Simulation summary

Q: What does SevenNet-l3i5 (machine-learned potential) give for Pb2Sb3AsO12 [P312] (remark: doubtful: the cell and its end members may not have kept one structure)?
A: The mixing enthalpy with respect to P-31m PbAs2O6 and P-31m PbSb2O6 is 13.31 meV/atom.

Task: estimate the r2SCAN result for Pb2SbAs3O12 [P312] (remark: doubtful: it includes the strain energy of another functional's geometry).
Answer: mixing enthalpy with respect to P-31m PbAs2O6 and P-31m PbSb2O6 19.84 meV/atom

Task: estimate the HSE06 result for PbSbAsO6 [P312] (remark: doubtful: it includes the strain energy of another functional's geometry).
Answer: mixing enthalpy with respect to P-31m PbAs2O6 and P-31m PbSb2O6 14.50 meV/atom